First-principles data

1. MoSSe (space group P-3m1, no. 164), isolated sheet, 1-layer-thick film: r2SCAN+rVV10 (remark: doubtful: it includes the strain energy of another functional's geometry) formation enthalpy -0.82 eV per atom
2. ordered Mg₀.₂₅Zn₀.₇₅O (space group Cm, no. 8): RPBE (remark: doubtful: it includes the strain energy of another functional's geometry) formation enthalpy -1.68 eV per atom
3. Al4N3P (space group P3m1): PET-MAD-S 1.6 (machine-learned potential) formation enthalpy -1.18 eV per atom
4. Mg₃ZnCd₂S₃Se₃ (space group P31m, no. 157): PBEsol+D3(BJ) (remark: doubtful: it includes the strain energy of another functional's geometry) formation enthalpy -0.99 eV per atom